{"formula": "(311̄) Na₆ZnSn₂ surface", "sg": "C2/m, No. 12", "case": "top layer Sn, then Na", "xc": "r2SCAN", "electron work function [eV]": 3.2}
{"formula": "(130) Sc₃AlO surface", "sg": "Cmcm, No. 63", "case": "top layer Al, then 3 Sc", "xc": "r2SCAN", "electron work function [eV]": 3.2}
{"formula": "HoPtAl", "sg": "Pnma", "case": "(101) surface, ending in HoPt over Ho", "xc": "r2SCAN", "electron work function [eV]": 3.2}
{"formula": "(221) In₂Sn₂S₃ surface", "sg": "C2/c, No. 15", "case": "top layer S, then S and In₄Sn₄S₂", "xc": "r2SCAN+rVV10", "electron work function [eV]": 4.0}